{"compound": "rhombohedral copper platinum fluoride (CuPtF6)", "space_group": "R-3, rhombohedral", "system": "(10-10) facet, film 7.2 angstroms in thickness", "method": "HSE12s", "remark": "doubtful: this k-mesh is coarse for a metal", "EA [eV]": 8.81}